Computed values

When Na6AsPO8 (space group P23) (P = 2.5 GPa) is calculated with DFT-PBEsol, the CBM effective mass is 0.46 mₑ.
We ran DFT-PBE on CeSrO3 (space group P3m1) (biaxially strained by -3% in the (0001) plane, cell otherwise fixed) (remark: doubtful) and found that its CBM effective mass is 9.03 mₑ.
When Li2Sn2O5 (space group Ccc2) is calculated with DFT-PBE, the CBM effective mass is 0.43 mₑ.
We ran DFT-PBE on Zn5MgO6 (space group R3) and found that its CBM effective mass is 0.19 mₑ.
We ran DFT-r2SCAN on GaInO3 (space group Cm) (ε_[010] = -2.4%, uniaxial) and found that its CBM effective mass is 0.21 mₑ.
When ZrHf2O6 (space group P-3m1) (in the unit cell of Hf2TiO6) is calculated with DFT-r2SCAN, the CBM effective mass is 0.92 mₑ.
We ran GFN1-xTB (tight binding) on gamma-CuBr (space group F-43m) (+2% equibiaxial strain in (111)) and found that its CBM effective mass is 0.33 mₑ. As measured, unstrained CuBr (cubic (Td), F-43m) has an electron mass of 0.25 m_e (single crystal).
We ran DFT-PBE on GaYN2 (space group P3m1) and found that its CBM effective mass is 0.13 mₑ.
We ran DFT-PBE on polar orthorhombic HfO2 (space group Pca21) and found that its CBM effective mass is 1.98 mₑ.
When GaIn2Sc2N5 (space group Cm) is calculated with DFT-PBE, the CBM effective mass is 0.21 mₑ.
We ran DFT-PBE on TiHfSr2O6 (space group Pmm2) and found that its CBM effective mass is 1.54 mₑ.
We ran DFT-PBEsol on PbZrBa2O6 (space group P4/mmm) (in the unit cell of Ba2ZrTiO6) and found that its CBM effective mass is 0.32 mₑ.
We ran DFT-PBE on alpha-Zr2N2S (+2.4% equibiaxial strain in (11-20)) and found that its CBM effective mass is 0.43 mₑ.
We ran DFT-PBE on HfAl2SrO6 (space group R32) and found that its CBM effective mass is 0.64 mₑ.
When SnSi3Ge4 (space group P-4m2) (ε_[001] = +0.8%, uniaxial) is calculated with GFN1-xTB (tight binding) (remark: doubtful: the gap is so narrow that the bands may be inverted), the CBM effective mass is 0.24 mₑ.
When InGaAlAs3 (space group Cm) is calculated with DFT-r2SCAN, the CBM effective mass is 0.07 mₑ.
We ran rVV10 on Ge2Sc2Te5 (space group P-3m1) (+3% uniaxial strain along [1-100], other dimensions held) (remark: doubtful) and found that its CBM effective mass is 0.43 mₑ.
When Sn2ZrBa3O9 (space group Pmm2) (in the unit cell of Ba3ZrTi2O9) is calculated with vdW-DF2, the CBM effective mass is 0.27 mₑ.
When vacancy-ordered double perovskite SnCs2Cl6 is calculated with DFT-r2SCAN, the CBM effective mass is 0.60 mₑ.
When Lu2LaSbO6 (space group R32) is calculated with DFT-PBE, the CBM effective mass is 0.59 mₑ.
When ScAl7N8 (space group Cm) is calculated with DFT-PBEsol, the CBM effective mass is 0.31 mₑ.
When half-Heusler SnNiHf is calculated with DFT (LDA), the CBM effective mass is 0.49 mₑ.
When a 2D form of V2Sn3O8 (under an in-plane biaxial strain of +1.2%) is calculated with DFT-PBE, the CBM effective mass is 1.27 mₑ.
We ran DFT-PBE on sibirskite (CaHBO3) (+1% equibiaxial strain in (001)) and found that its CBM effective mass is 0.52 mₑ.
When Ge3Si3N8 (space group Pm) (-2% equibiaxial strain in (010)) is calculated with DFT-PBEsol, the CBM effective mass is 0.41 mₑ.
When AlB7P8 (space group P-6m2) is calculated with rev-vdW-DF2, the CBM effective mass is 0.38 mₑ.
When GeSiN2O (space group Cm) is calculated with GLLB-SC, the CBM effective mass is 0.46 mₑ.
We ran PBE+D3(BJ) on AlIn2PAs2 (space group Cm) and found that its CBM effective mass is 0.06 mₑ.
When Ge2SbScS5 (space group P3m1) is calculated with vdW-DF-C09, the CBM effective mass is 0.72 mₑ.
When rock-salt NaBr (space group Fm-3m) (biaxially strained by -3.6% in the (001) plane, cell otherwise fixed) is calculated with PBE+D3(BJ), the CBM effective mass is 0.31 mₑ.
We ran LAK on TaPb2ScO6 (space group Pmm2) and found that its CBM effective mass is 0.36 mₑ.
When NaYOS (space group Pmm2) is calculated with WC, the CBM effective mass is 0.50 mₑ.